Computed values

Within PET-OMat-S (machine-learned potential), orthorhombic Ta4CuPtAl4 [Amm2] is found to have a ΔHf of -0.34 eV atom⁻¹.
La2CF2 [P-3m1] was studied in r2SCAN meta-GGA, where its ΔHf equals -2.57 eV atom⁻¹.